Calculated properties

Formula  Case  Functional  Remark  Result
reaction Mo((CH3)3CN)2(N(CH3)2)2* → Mo((CH3)3CN)2(N(CH3)2)* + N(CH3)2* on Mo(110) precovered with 3.4 N(CH3)2 per nm²  1.75 nm² cell  optB88-vdW//rev-vdW-DF2  the same calculation in rev-vdW-DF2 missed its lab check on clean surfaces' barriers  reaction barrier measured from the adsorbed reactant 1.13 eV; transition-state energy relative to the gas-phase reactant 0.22 eV
the reaction Ru(acac)3* → Ru(CH3C(O)CHC(CH2)O)(acac)2* + H* on Ru(10-11)  acac: acetylacetonate  rev-vdW-DF2  this method missed its lab check; close to its periodic image, so may depend on the cell's size; the barrier may be far too high, as the path may not begin at the reactant's lowest pose  reaction barrier measured from the adsorbed reactant 0.48 eV
the reaction Rh(EtCp)* → Rh(cyclo[C(CHCH3)CHCHCHCH])* + H* on Rh(211)  -  RPBE//rev-vdW-DF2  -  reaction barrier measured from the adsorbed reactant 0.58 eV